| Crystal | Space group | Case | Theory | Remark | Result | observed |
|---|---|---|---|---|---|---|
| ZrTa (010) surface | Cmmm | slab thickness = 14.3 Å | EAM (force field) | - | γ_surf 1.58 J m⁻² | - |
| ZrSnC2 | P3m1 | neutral carbon vacancy (site 4 of 8), relative to the pure elements, supercell of 48 atoms | DFT (PBE) | - | E_form 1.79 eV | - |
| SiAs2O7 | P21/c | - | MACE-MPA-0 (machine-learned potential) | - | enthalpy of formation -1.63 eV atom⁻¹ | - |
| 2H-Si0.5Ge0.5 | - | bismuth dopant on a germanium site, sublattice concentration 1/24 | DFT (PBE) | - | unit cell dimension a 3.973 Å; c-axis lattice parameter 6.513 Å; ⟨d⟩ from the doped site to its 4 NNs 2.680 Å; change in cell volume per atom 1.616 % | - |
| Ga3Al5P8 | P3m1 | O substituting for P (next to 2 Al and 2 Ga), 1 in 16 | PBE+D3 | doubtful: the moment doesn't fit the electron count, so bands are partly filled on this k-mesh | net spin magnetisation per cell 0.556 μB; maximum site-projected spin moment 0.186 μB | - |
| HfGeO4 | F222 | - | WC | - | computed band-gap energy 2.71 eV | - |
| Nb | Im-3m | (001) surface, 4.9 Å film | DFT (PBEsol) | - | mean density of states in a window of roughly ±0.2 eV centred on EF 0.922 states/eV per atom | - |
| hexagonal Ge2Sb2Te5 | P-3m1 | - | DFT-LDA | - | computed max. energy gap near EF 0.341 eV; computed energy separation between the highest filled and lowest empty states 0.341 eV | optical gap = 0.5 eV (hexagonal) |
| LiAlO2 | P41212 | - | DFT (PBE) | - | direction-averaged hole mass mh (harmonic mean) 2.574 m₀ | - |
| CdGa2SnO6 | P-3m1 | - | DFT (PBEsol) | - | unit cell dimension a 3.228 Å; c-axis lattice parameter 13.54 Å | - |
| LiInO2 | R-3m | - | PBE0@PBE | - | computed lowest direct band-gap energy E_dir 4.724 eV | - |
| GaAlSbBi | - | (11-20)-oriented slab, thickness: approx. 9 Å, indexing: ordered cell, substitution: P for outermost Bi | HSE06@PBE | - | electron affinity χ 3.92 eV | - |